Q: What does r2SCAN-D4//ωB97X-D3(BJ) give for the product complex of the vapor-phase ligand redistribution PtF6 + TiCl4 → PtClF5 + TiCl3F (triplet) (remark: not checked against measurements; strong spin-orbit coupling is left out)?
A: The enthalpy at 298 K relative to the separated reactants is -187.6 kJ/mol.